First-principles data

tetragonal AgCd2AlSe4 in I-42m
functional: r2SCAN+rVV10
formation energy per atom: -0.72 eV/atom